First-principles data

r2SCAN+U+V (U and V by linear response) run on CrAgF7 [C2/m], element: Ag finished: largest magnetic moment on any atom calculated with r2SCAN+U+V = 0.95 μB
r2SCAN+U+V (U and V by linear response) run on Ta10Cu9F60 [I4/m], element: Cu finished: largest magnetic moment on any atom calculated with r2SCAN+U+V = 0.85 μB
r2SCAN+U+V (U and V by linear response) run on Cr2Cu3F17 [C2/m], element: Cr finished: largest magnetic moment on any atom calculated with r2SCAN+U+V = 1.61 μB